Computed values

HSE run on an O vacancy near the interface of monoclinic ZrO2(001) on amorphous SiO2, 1.5 Å into the monoclinic ZrO2 from interface 1, at a site bonded to 3 Zr (remark: one site in one model; one charge is only metastable; this method missed its lab check) finished: E_opt(-2→-1) above the valence-band top of monoclinic ZrO2 = 4.60 eV, lattice relaxation energy following the vertical -2 → -1 transition = 0.91 eV, total mass-weighted displacement, -1/-2 = 3.0 amu^½ Å